Calculated properties

[r2SCAN+rVV10] GeAs4STe6 (P-3m1, #164), under biaxial strain of +1% in the (0001) plane: lattice parameter along the a axis = 4.053 Å, length of lattice vector c = 22.80 Å, mass density = 5.990 g/cm³, mean nearest-neighbor separation = 2.837 Å, shortest Te nearest-neighbour distance = 2.821 Å, d_max from Te to its first coordination shell = 2.997 Å